compound	symmetry	theory	result	experimental value
C8H8HoNO9	P-1	r2SCAN+rVV10 shifted to the HSE06 gap	RI (long-wavelength limit) 1.74; ε∞ 3.03; n(589 nm) 1.78; long-wavelength birefringence 0.274; birefringence Δn at 589 nm 0.313; Abbe number (νd) 22	-
tetragonal strontium tungsten oxide SrWO4	P4/nbm	r2SCAN shifted to the HSE06 gap	RI (long-wavelength limit) 1.93; ε∞ 3.71; n(589 nm) 1.96; long-wavelength birefringence 0.068; birefringence Δn at 589 nm 0.073; Abbe number (νd) 39	SrWO4 (scheelite, I41/a): refractive index 1.8853 (single crystal, at 589.3 nm, along c, minimum deviation prism)
monoclinic yttrium iron aluminum oxide Y2FeAlO6	P2_1/c	r2SCAN+U shifted to the HSE06 gap	RI (long-wavelength limit) 2.02; ε∞ 4.09; n(589 nm) 2.07; long-wavelength birefringence 0.031; birefringence Δn at 589 nm 0.035; Abbe number (νd) 29	-
Ag2MnF8	C2/m	r2SCAN+U shifted to the HSE06 gap	RI (long-wavelength limit) 1.90; ε∞ 3.61; n(589 nm) 2.07; long-wavelength birefringence 0.177; birefringence Δn at 589 nm 0.281; energy at which direct absorption first reaches 1 per micrometre 2.55 eV	-
orthorhombic cesium scandium fluoride CsSc3F10	Pmma	r2SCAN shifted to the HSE06 gap	RI (long-wavelength limit) 1.51; ε∞ 2.27; n(589 nm) 1.52; long-wavelength birefringence 0.023; birefringence Δn at 589 nm 0.024; Abbe number (νd) 81	-
monoclinic Li4PdGeO6	C2	r2SCAN shifted to the HSE06 gap	RI (long-wavelength limit) 2.14; ε∞ 4.60; n(589 nm) 2.23; long-wavelength birefringence 0.171; birefringence Δn at 589 nm 0.204; Abbe number (νd) 17	-
Na3PaI2Cl6	C2/m	r2SCAN+rVV10 shifted to the HSE06 gap	RI (long-wavelength limit) 1.83; ε∞ 3.36; n(589 nm) 1.97; long-wavelength birefringence 0.039; birefringence Δn at 589 nm 0.108; energy at which direct absorption first reaches 1 per micrometre 2.20 eV	-
orthorhombic CsCeSiS4	Pnma	r2SCAN+rVV10 shifted to the HSE06 gap	RI (long-wavelength limit) 1.99; ε∞ 3.97; n(589 nm) 2.03; long-wavelength birefringence 0.047; birefringence Δn at 589 nm 0.055; Abbe number (νd) 33	-
demicheleite-(Br) (BiSBr)	Pnma	r2SCAN shifted to the HSE06 gap+SOC	RI (long-wavelength limit) 2.90; ε∞ 8.41; n(589 nm) 3.39; long-wavelength birefringence 0.317; birefringence Δn at 589 nm 0.524; energy at which direct absorption first reaches 1 per micrometre 2.19 eV	-
monoclinic ZnSnP4O12	C2/c	r2SCAN shifted to the HSE06 gap	RI (long-wavelength limit) 1.72; ε∞ 2.94; n(589 nm) 1.74; long-wavelength birefringence 0.049; birefringence Δn at 589 nm 0.053; Abbe number (νd) 41	-
rhombohedral sodium indium uranium bromide NaIn2UBr6	R3	r2SCAN+U shifted to the HSE06 gap	RI (long-wavelength limit) 1.95; ε∞ 3.80; n(589 nm) 2.04; long-wavelength birefringence 0.018; birefringence Δn at 589 nm 0.022; Abbe number (νd) 13	-
trigonal potassium silver nickel chloride KAgNiCl6	P312	r2SCAN+U+rVV10 shifted to the HSE06 gap	RI (long-wavelength limit) 2.18; ε∞ 4.73; n(589 nm) 2.53; long-wavelength birefringence 0.226; birefringence Δn at 589 nm 0.983; energy at which direct absorption first reaches 1 per micrometre 1.59 eV	-